{"formula": "Li2LuBiS4", "sg": "C2/m", "xc": "PBEsol", "V/N [Å³/atom]": 19.8}
{"formula": "BaCaO6Ti2", "sg": "No. 123", "case": "-1.5% (001) biaxial strain", "xc": "CHGNet 0.3.0+D3(BJ) (machine-learned potential)", "V/N [Å³/atom]": 12.0}
{"formula": "Ag2Gd4SbTb", "sg": "No. 140", "xc": "PBE+U", "V/N [Å³/atom]": 27.8}
{"formula": "N3NbTi2", "sg": "No. 71", "case": "+1.5% (001) biaxial strain", "xc": "SevenNet-l3i5 (machine-learned potential)", "V/N [Å³/atom]": 10.2}
{"formula": "Cd2ZnSSe2", "sg": "Cm", "xc": "Stillinger-Weber (force field)", "V/N [Å³/atom]": 25.0}
{"formula": "Au2CdPtZn4", "sg": "No. 166", "xc": "PBEsol", "V/N [Å³/atom]": 15.4}
{"formula": "FePtNi2", "sg": "P-3m1", "xc": "AM05", "V/N [Å³/atom]": 12.0}
{"formula": "CGa2S", "sg": "No. 156", "case": "+1.2% (10-10) biaxial strain", "xc": "PBEsol", "remark": "doubtful", "V/N [Å³/atom]": 16.6}